Simulation summary

RhBi4 (Fddd) by r2SCAN+rVV10 → mass density 10.04 g/cm3, decomposition energy (negative if stable) 76 meV per atom, E_coh 3.27 eV atom⁻¹, Fermi-level density of states 0.61 per eV per atom; vs experiment: RhBi4 (α, Ia-3d): density = 11.24 g/cm³ (pycnometric)
Ag2MnGaSe4 (I-4, tetragonal) by r2SCAN+rVV10 → largest atomic magnetic moment 4.02 μB, saturation magnetic polarisation Js 0.24 T, Fermi-level spin polarization magnitude 100 %, lowest energy among non-FM spin configurations, referenced to FM 80 meV per magnetic atom
GaRh2O6 (P42/mnm), (110) surface by r2SCAN meta-GGA → electron work function 6.75 eV
15R-carborundum (R3m, rhombohedral) by HSE06 hybrid DFT → calculated minimum direct band gap 4.60 eV; vs experiment: SiC (cubic, F-43m): smallest direct gap = 6.0 eV (300 K)